Formula  Space group  Functional  ΔE_f [eV per atom]
MoZn₂SiN₄  Pc  r2SCAN meta-GGA  -0.66
AgGeSiTe₄  P2/c  r2SCAN+rVV10  -0.06
NiFe₇Ta₃Sc  P3m1  r2SCAN meta-GGA  -0.10
TiGa₅O₄  P1̄  r2SCAN meta-GGA  -1.59
Bi₃SbTe₆  P3̄m1  r2SCAN+rVV10  -0.17
Fe₂CoCa₂N₃  Cmm2  r2SCAN meta-GGA  -0.48
TaLu₂LiO₆  Pmn2₁  r2SCAN meta-GGA  -3.41
Cu2MoTe5  P-1  r2SCAN+rVV10  -0.11